When a single Co atom adsorbed at the B step edge (triangular microfacet) of Cu(111) is calculated with transition-state theory on PBEsol with r2SCAN+rVV10's prefactor (remark: the same calculation in r2SCAN+rVV10 missed its lab check on barriers; the prefactor is assumed, and may be tenfold off), the frequency per pathway of exchange descent at the step edge at 25 °C is 5.4e+10 s⁻¹.
When a lone rhodium adatom at a B step on Rh(111) whose edge has tungsten in every second site is calculated with transition-state theory on PBEsol (remark: the same calculation in r2SCAN+rVV10 missed its lab check on barriers; the added element's arrangement is assumed; the prefactor is assumed, and may be tenfold off), the frequency per pathway of exchange descent at the step edge at 25 °C is 6000 s⁻¹, the frequency per pathway of exchange descent at the step edge at 100 °C is 320000 s⁻¹, the frequency per pathway of exchange descent at the step edge at 250 °C is 3e+07 s⁻¹ and the frequency per pathway of exchange descent at the step edge at 400 °C is 3.8e+08 s⁻¹.
We ran transition-state theory on RPBE with r2SCAN+rVV10's prefactor on an Mo self-adatom at a close-packed step on Mo(110), W impurities filling alternate edge positions (remark: the same calculation in r2SCAN+rVV10 missed its lab check on barriers; the added element's arrangement is assumed; the prefactor is assumed, and may be tenfold off) and found that its frequency per pathway of exchange descent at the step edge at 25 °C is 0.090 s⁻¹, its frequency per pathway of exchange descent at the step edge at 100 °C is 44 s⁻¹, its frequency per pathway of exchange descent at the step edge at 250 °C is 50000 s⁻¹ and its frequency per pathway of exchange descent at the step edge at 400 °C is 2.5e+06 s⁻¹.